BaFe2H6 (10-11) (#191), 6.2 Å film by PBEsol+DMFT => largest lasting moment of a d shell in the paramagnet 2.591 μB, largest instantaneous moment of a d shell 2.767 μB
Ni3AgIn2 (#187), Zn_In defect (6-fold site), 1 in 12 by BLYP (remark: doubtful: it includes the strain energy of another functional's geometry) => substitution energy 0.12 eV
scheelite-type BaWO4 (#88), Ru_W defect, 10% Ru by r²SCAN (remark: doubtful) => calculated widest gap near the Fermi level 1.812 eV
Co2Ni2GeSi3 (Fmm2) by PBEsol => formation energy -0.45 eV per atom
MnCoPt2Pd2Ni10 (#139) by OFR2 => magnetic moment 0.83 μB per atom
Fe2RhPd9 (#123), neutral Pd_Rh defect, 48-atom cell by r²SCAN => mean outward shift of the defect site's first shell of neighbours 0.020 Å, largest shift of a host atom 0.024 Å
Pt5Ni (#189) by HSE06 => magnetic moment 0.58 μB per atom
TiPtCu4 (F-43m) by PBEsol => Poisson's ratio (Hill average) 0.323
SnHgS2 (P-1) by PBEsol (remark: without LO-TO splitting) => highest zone-center phonon 291 cm⁻¹
ordered Cs0.25Rb0.75Au (#166) by HSE06 => lattice constant a 6.002 Å, lattice constant c 29.47 Å, density 6.380 g/cm³, mean distance to the nearest neighbour 3.620 Å, shortest distance between two atoms 3.606 Å
La2Pd3InSn4 (#115) by WC => density of states within about 0.4 eV of the Fermi level 0.408 states/eV per atom
Ta3V7Ge6 (#189) by r²SCAN => lattice constant a 7.389 Å, lattice constant c 4.949 Å